DFT results

* VO in Pmmn: r²SCAN+U shifted to the HSE06 gap direct absorption onset at α = 1 μm⁻¹ 3.78 eV, calculated excess of the optical onset over the energy gap 0.63 eV, direct absorption onset at α = 10 μm⁻¹ 4.31 eV, linear absorption coefficient (direct transitions, 589 nm) 0.00 per μm, limiting efficiency of a 0.5-micrometre-thick solar cell based on the direct absorption spectrum 0.3 %
* ErOBr in P4/nmm: r²SCAN+rVV10 shifted to the HSE06 gap (remark: 4f levels left out) direct absorption onset at α = 1 μm⁻¹ 6.01 eV, calculated excess of the optical onset over the energy gap 0.43 eV, direct absorption onset at α = 10 μm⁻¹ 6.46 eV, linear absorption coefficient (direct transitions, 589 nm) 0.00 per μm, limiting efficiency of a 0.5-micrometre-thick solar cell based on the direct absorption spectrum 0.0 %
* K2GeSeS2 in P-1: r²SCAN+rVV10 shifted to the HSE06 gap direct absorption onset at α = 1 μm⁻¹ 3.50 eV, calculated excess of the optical onset over the energy gap 0.24 eV, direct absorption onset at α = 10 μm⁻¹ 4.11 eV, linear absorption coefficient (direct transitions, 589 nm) 0.00 per μm, limiting efficiency of a 0.5-micrometre-thick solar cell based on the direct absorption spectrum 1.6 %
* NH4VO3 in Pbcm: r²SCAN+rVV10 shifted to the HSE06 gap direct absorption onset at α = 1 μm⁻¹ 4.81 eV, calculated excess of the optical onset over the energy gap 0.11 eV, direct absorption onset at α = 10 μm⁻¹ 4.93 eV, linear absorption coefficient (direct transitions, 589 nm) 0.00 per μm, limiting efficiency of a 0.5-micrometre-thick solar cell based on the direct absorption spectrum 0.0 %
* cesium lanthanum uranium oxide (Cs3LaU2O9) in P-3m1: r²SCAN shifted to the HSE06 gap with spin–orbit coupling direct absorption onset at α = 1 μm⁻¹ 3.59 eV, calculated excess of the optical onset over the energy gap 0.52 eV, direct absorption onset at α = 10 μm⁻¹ 4.38 eV, linear absorption coefficient (direct transitions, 589 nm) 0.00 per μm, limiting efficiency of a 0.5-micrometre-thick solar cell based on the direct absorption spectrum 1.1 %
* Sr2CuWO6 in C2/m: r²SCAN shifted to the HSE06 gap direct absorption onset at α = 1 μm⁻¹ 3.90 eV, calculated excess of the optical onset over the energy gap 0.04 eV, direct absorption onset at α = 10 μm⁻¹ 4.45 eV, linear absorption coefficient (direct transitions, 589 nm) 0.00 per μm, limiting efficiency of a 0.5-micrometre-thick solar cell based on the direct absorption spectrum 0.1 %
* Cu2FrICl2 in P2_1/m: r²SCAN+rVV10 shifted to the HSE06 gap direct absorption onset at α = 1 μm⁻¹ 3.81 eV, calculated excess of the optical onset over the energy gap 0.38 eV, direct absorption onset at α = 10 μm⁻¹ 4.64 eV, linear absorption coefficient (direct transitions, 589 nm) 0.00 per μm, limiting efficiency of a 0.5-micrometre-thick solar cell based on the direct absorption spectrum 0.7 %
* PaRb2OCl5 in I4mm: r²SCAN+rVV10 shifted to the HSE06 gap direct absorption onset at α = 1 μm⁻¹ 5.41 eV, calculated excess of the optical onset over the energy gap 0.22 eV, direct absorption onset at α = 10 μm⁻¹ 5.77 eV, linear absorption coefficient (direct transitions, 589 nm) 0.00 per μm, limiting efficiency of a 0.5-micrometre-thick solar cell based on the direct absorption spectrum 0.0 %
* SnGaBrCl4 in C2/m: r²SCAN+rVV10 shifted to the HSE06 gap direct absorption onset at α = 1 μm⁻¹ 3.97 eV, calculated excess of the optical onset over the energy gap 0.06 eV, direct absorption onset at α = 10 μm⁻¹ 4.12 eV, linear absorption coefficient (direct transitions, 589 nm) 0.00 per μm, limiting efficiency of a 0.5-micrometre-thick solar cell based on the direct absorption spectrum 0.0 %
* thallium lead manganese chloride (TlPbMnCl5) in C2/c: r²SCAN+U+rVV10 shifted to the HSE06 gap direct absorption onset at α = 1 μm⁻¹ 4.78 eV, calculated excess of the optical onset over the energy gap 0.19 eV, direct absorption onset at α = 10 μm⁻¹ 4.93 eV, linear absorption coefficient (direct transitions, 589 nm) 0.00 per μm, limiting efficiency of a 0.5-micrometre-thick solar cell based on the direct absorption spectrum 0.0 %
* NbRb2SCl5 in I4mm: r²SCAN+rVV10 shifted to the HSE06 gap direct absorption onset at α = 1 μm⁻¹ 3.44 eV, calculated excess of the optical onset over the energy gap 0.55 eV, direct absorption onset at α = 10 μm⁻¹ 3.67 eV, linear absorption coefficient (direct transitions, 589 nm) 0.00 per μm, limiting efficiency of a 0.5-micrometre-thick solar cell based on the direct absorption spectrum 1.9 %
* RbNaAg2Cl4 in I222: r²SCAN+rVV10 shifted to the HSE06 gap direct absorption onset at α = 1 μm⁻¹ 3.86 eV, calculated excess of the optical onset over the energy gap 1.03 eV, direct absorption onset at α = 10 μm⁻¹ 4.69 eV, linear absorption coefficient (direct transitions, 589 nm) 0.00 per μm, limiting efficiency of a 0.5-micrometre-thick solar cell based on the direct absorption spectrum 0.1 %
* KH2Cl3 in C2/c: r²SCAN shifted to the HSE06 gap direct absorption onset at α = 1 μm⁻¹ 6.90 eV, calculated excess of the optical onset over the energy gap 0.10 eV, direct absorption onset at α = 10 μm⁻¹ 7.61 eV, linear absorption coefficient (direct transitions, 589 nm) 0.00 per μm, limiting efficiency of a 0.5-micrometre-thick solar cell based on the direct absorption spectrum 0.0 %
* potassium uranium tungsten oxide (K2U3WO12) in P-1: r²SCAN+U shifted to the HSE06 gap direct absorption onset at α = 1 μm⁻¹ 2.88 eV, calculated excess of the optical onset over the energy gap 0.02 eV, direct absorption onset at α = 10 μm⁻¹ 4.50 eV, linear absorption coefficient (direct transitions, 589 nm) 0.00 per μm, limiting efficiency of a 0.5-micrometre-thick solar cell based on the direct absorption spectrum 0.9 %
* cesium cerium zinc sulfide (CsCeZnS3) in Cmcm: r²SCAN+rVV10 shifted to the HSE06 gap direct absorption onset at α = 1 μm⁻¹ 3.32 eV, calculated excess of the optical onset over the energy gap 0.05 eV, direct absorption onset at α = 10 μm⁻¹ 5.55 eV, linear absorption coefficient (direct transitions, 589 nm) 0.00 per μm, limiting efficiency of a 0.5-micrometre-thick solar cell based on the direct absorption spectrum 1.4 %
* C7H5ON in P-1: r²SCAN+rVV10 shifted to the HSE06 gap direct absorption onset at α = 1 μm⁻¹ 4.13 eV, calculated excess of the optical onset over the energy gap 0.07 eV, direct absorption onset at α = 10 μm⁻¹ 4.19 eV, linear absorption coefficient (direct transitions, 589 nm) 0.00 per μm, limiting efficiency of a 0.5-micrometre-thick solar cell based on the direct absorption spectrum 0.0 %
* rubidium lithium plutonium bromide (RbLi2PuBr6) in R3: r²SCAN+rVV10 shifted to the HSE06 gap direct absorption onset at α = 1 μm⁻¹ 4.98 eV, calculated excess of the optical onset over the energy gap 1.58 eV, direct absorption onset at α = 10 μm⁻¹ 6.00 eV, linear absorption coefficient (direct transitions, 589 nm) 0.00 per μm, limiting efficiency of a 0.5-micrometre-thick solar cell based on the direct absorption spectrum 0.3 %
* barium vanadium oxide (Ba2V2O7) in C2/m: r²SCAN shifted to the HSE06 gap direct absorption onset at α = 1 μm⁻¹ 5.04 eV, calculated excess of the optical onset over the energy gap 0.16 eV, direct absorption onset at α = 10 μm⁻¹ 5.12 eV, linear absorption coefficient (direct transitions, 589 nm) 0.00 per μm, limiting efficiency of a 0.5-micrometre-thick solar cell based on the direct absorption spectrum 0.0 %
* yttrium zinc fluoride (YZnF5) in C2/c: r²SCAN shifted to the HSE06 gap direct absorption onset at α = 1 μm⁻¹ 8.76 eV, calculated excess of the optical onset over the energy gap 1.05 eV, direct absorption onset at α = 10 μm⁻¹ 9.66 eV, linear absorption coefficient (direct transitions, 589 nm) 0.00 per μm, limiting efficiency of a 0.5-micrometre-thick solar cell based on the direct absorption spectrum 0.0 %
* Ba3H5Br in Cmcm: r²SCAN shifted to the HSE06 gap direct absorption onset at α = 1 μm⁻¹ 3.82 eV, calculated excess of the optical onset over the energy gap 0.27 eV, direct absorption onset at α = 10 μm⁻¹ 4.25 eV, linear absorption coefficient (direct transitions, 589 nm) 0.00 per μm, limiting efficiency of a 0.5-micrometre-thick solar cell based on the direct absorption spectrum 0.2 %
* lead manganese plutonium oxide (Pb2MnPuO6) in C2/m: r²SCAN+U shifted to the HSE06 gap direct absorption onset at α = 1 μm⁻¹ 2.84 eV, calculated excess of the optical onset over the energy gap 0.12 eV, direct absorption onset at α = 10 μm⁻¹ 3.25 eV, linear absorption coefficient (direct transitions, 589 nm) 0.00 per μm, limiting efficiency of a 0.5-micrometre-thick solar cell based on the direct absorption spectrum 6.3 %
* KCoAu3C6N6 in P312: r²SCAN shifted to the HSE06 gap direct absorption onset at α = 1 μm⁻¹ 2.89 eV, calculated excess of the optical onset over the energy gap 0.03 eV, direct absorption onset at α = 10 μm⁻¹ 3.90 eV, linear absorption coefficient (direct transitions, 589 nm) 0.00 per μm, limiting efficiency of a 0.5-micrometre-thick solar cell based on the direct absorption spectrum 3.8 %
* K2TiO2Se in C2/c: r²SCAN shifted to the HSE06 gap direct absorption onset at α = 1 μm⁻¹ 3.67 eV, calculated excess of the optical onset over the energy gap 0.36 eV, direct absorption onset at α = 10 μm⁻¹ 3.83 eV, linear absorption coefficient (direct transitions, 589 nm) 0.00 per μm, limiting efficiency of a 0.5-micrometre-thick solar cell based on the direct absorption spectrum 0.7 %
* Ba3B2O6 in R-3c: r²SCAN shifted to the HSE06 gap direct absorption onset at α = 1 μm⁻¹ 6.24 eV, calculated excess of the optical onset over the energy gap 0.22 eV, direct absorption onset at α = 10 μm⁻¹ 6.81 eV, linear absorption coefficient (direct transitions, 589 nm) 0.00 per μm, limiting efficiency of a 0.5-micrometre-thick solar cell based on the direct absorption spectrum 0.0 %
* ZrTiO4 in C2/m: r²SCAN shifted to the HSE06 gap direct absorption onset at α = 1 μm⁻¹ 5.02 eV, calculated excess of the optical onset over the energy gap 0.28 eV, direct absorption onset at α = 10 μm⁻¹ 5.11 eV, linear absorption coefficient (direct transitions, 589 nm) 0.00 per μm, limiting efficiency of a 0.5-micrometre-thick solar cell based on the direct absorption spectrum 0.0 %
* C22H18Br2N2O8 in C2/m: r²SCAN+rVV10 shifted to the HSE06 gap direct absorption onset at α = 1 μm⁻¹ 3.88 eV, calculated excess of the optical onset over the energy gap 0.57 eV, direct absorption onset at α = 10 μm⁻¹ 3.94 eV, linear absorption coefficient (direct transitions, 589 nm) 0.00 per μm, limiting efficiency of a 0.5-micrometre-thick solar cell based on the direct absorption spectrum 0.4 %
* BaKAsO4 in Pnma: r²SCAN shifted to the HSE06 gap direct absorption onset at α = 1 μm⁻¹ 6.42 eV, calculated excess of the optical onset over the energy gap 0.38 eV, direct absorption onset at α = 10 μm⁻¹ 7.11 eV, linear absorption coefficient (direct transitions, 589 nm) 0.00 per μm, limiting efficiency of a 0.5-micrometre-thick solar cell based on the direct absorption spectrum 0.0 %
* gadolinium oxide (Gd2O3) in R-3c: r²SCAN shifted to the HSE06 gap direct absorption onset at α = 1 μm⁻¹ 5.83 eV, calculated excess of the optical onset over the energy gap 0.28 eV, direct absorption onset at α = 10 μm⁻¹ 6.02 eV, linear absorption coefficient (direct transitions, 589 nm) 0.00 per μm, limiting efficiency of a 0.5-micrometre-thick solar cell based on the direct absorption spectrum 0.0 %
* C8H20AlNO in P-1: r²SCAN+rVV10 shifted to the HSE06 gap direct absorption onset at α = 1 μm⁻¹ 6.33 eV, calculated excess of the optical onset over the energy gap 0.26 eV, direct absorption onset at α = 10 μm⁻¹ 7.31 eV, linear absorption coefficient (direct transitions, 589 nm) 0.00 per μm, limiting efficiency of a 0.5-micrometre-thick solar cell based on the direct absorption spectrum 0.0 %
* C34H18O20Sr5 in P-1: r²SCAN+rVV10 shifted to the HSE06 gap direct absorption onset at α = 1 μm⁻¹ 4.67 eV, calculated excess of the optical onset over the energy gap 0.00 eV, direct absorption onset at α = 10 μm⁻¹ 4.78 eV, linear absorption coefficient (direct transitions, 589 nm) 0.00 per μm, limiting efficiency of a 0.5-micrometre-thick solar cell based on the direct absorption spectrum 0.0 %
* potassium zinc chloride (K3ZnCl5) in I4/mcm: r²SCAN+rVV10 shifted to the HSE06 gap direct absorption onset at α = 1 μm⁻¹ 5.89 eV, calculated excess of the optical onset over the energy gap 0.19 eV, direct absorption onset at α = 10 μm⁻¹ 6.82 eV, linear absorption coefficient (direct transitions, 589 nm) 0.00 per μm, limiting efficiency of a 0.5-micrometre-thick solar cell based on the direct absorption spectrum 0.0 %
* lithium protactinium chloride (LiPaCl5) in C2/c: r²SCAN+rVV10 shifted to the HSE06 gap direct absorption onset at α = 1 μm⁻¹ 4.72 eV, calculated excess of the optical onset over the energy gap 1.38 eV, direct absorption onset at α = 10 μm⁻¹ 6.43 eV, linear absorption coefficient (direct transitions, 589 nm) 0.00 per μm, limiting efficiency of a 0.5-micrometre-thick solar cell based on the direct absorption spectrum 0.1 %